Computed values

La₃RuGa₃Ge₂ (P6̄2m) by DFT-r2SCAN → shortest Ru–Ga bond length 2.72 Å, shortest La–Ru bond length 2.92 Å, shortest Ga–Ge bond length 2.93 Å
NaB3S5 (P1) by DFT-r2SCAN → B 2p orbital occupancy per atom 2.3, S 3p orbital occupancy per atom 4.4, centroid of the occupied S 3p PDOS (E_VBM = 0) -2.60 eV
BaSr₅Pt₃ (P2/m) by DFT-r2SCAN → shortest Sr–Pt bond length 3.02 Å, shortest Ba–Pt bond length 3.09 Å
YAu₂In₂ (Pmmn) by DFT-r2SCAN → real dielectric function ε_1(633 nm) -7.3, imaginary part of the dielectric constant at a wavelength of 633 nm 29
Ti2VAuC (P4/mmm) by DFT-r2SCAN → reflectance at 450 nm 49 %, reflectance at 550 nm 53 %, reflectance at 633 nm 51 %, reflectance at 650 nm 51 %
sodium lanthanum sulfate (P1̄) by DFT-r2SCAN → ∂E_g/∂p 98.9 meV/GPa, calculated hydrostatic deformation potential of the gap (dE_g/dlnV) -6.45 eV, calculated logarithmic volume derivative of the minimum direct bandgap -6.43 eV, bulk modulus 65.2 GPa
Ir₄ZnAl₃ (Pmmm), 193Ir Mössbauer spectrum by DFT-r2SCAN → mean isomer shift δ with respect to metallic iridium -0.64 mm/s
BaPt2Sb2 (C2/m) by DFT-r2SCAN → intraband plasma frequency 3.96 eV, rms Fermi velocity ⟨v_F²⟩^(1/2) 5.49 ×10⁵ m/s, λ × ρ_0 18.9 ×10⁻¹⁶ Ω m², lowest free-carrier plasma energy 2.38 eV, highest plasma frequency ω_p in any direction 4.57 eV, figure of merit ρλ along the optimal transport axis 13.7 ×10⁻¹⁶ Ω m²
C₁₆H₁₉BrN₂O₂ (P2₁) by DFT-HSE06 → calculated smallest direct gap 4.27 eV, calculated band gap including spin-orbit coupling 4.19 eV
RbBaF6 (Pm-3) by DFT-r2SCAN → electron effective mass for density of states calculations 31 m0, effective density of states in the conduction band at 300 K 4.4e+21 cm⁻³, ΔE to next CB (same spin) 0.00 eV, hole eff. mass 29 m0, DOS effective mass m*_DOS (holes) 21 m0, valence band effective density of states N_v at 300 K 2.3e+21 cm⁻³
Rh₂ZnGa (Fm3̄m) by DFT-r2SCAN → unscreened Drude ħω_p 6.07 eV, lowest bulk plasmon energy 14.28 eV, α_s (opaque sample) 43 %, visible light transmittance of a 10 nm film 26 %, avg. Im ε_inter for λ from 800 to 2500 nm 13
mercury(II) arsenate (P2₁/c) by DFT-HSE06 → calculated smallest direct gap 2.77 eV, calculated band gap including spin-orbit coupling 2.60 eV, calculated minimum direct band gap with spin-orbit coupling 2.73 eV
Ba₃AsP (Cmmm) by DFT-HSE06 → calculated band gap 0.65 eV
Mn(SO₄)₂·2H₂O (P1̄) by r2SCAN+U+rVV10 shifted to the HSE06 gap → n (λ = 589 nm, E at 45° to a) 1.77, refractive index at 589 nm at 54° to the c axis 2.03, refractive index at 589 nm at 36° to the c axis 2.13
LaPd₂Al (Pnma) by DFT-r2SCAN → mean Bader charge on lanthanum atoms 1.50 e, mean Bader charge on palladium atoms -1.42 e, mean Bader charge on aluminum atoms 1.35 e
CaY₂F₈ (Cm) by DFT-r2SCAN → second-order elastic constant C11 177 GPa, second-order elastic constant C12 41.2 GPa, second-order elastic constant C13 27.9 GPa, second-order elastic constant C22 179 GPa, second-order elastic constant C23 46.4 GPa, second-order elastic constant C33 134 GPa